When C15 TaV2 (#227) is calculated with PET-OMat-S (machine-learned potential) (remark: without LO-TO splitting), the highest phonon wavenumber at q = 0 (without LO–TO splitting) is 347 cm⁻¹.

We ran PBEsol on RbLi2InBr6 (#148) and found that its θ_D from elastic constants is 145.7 K.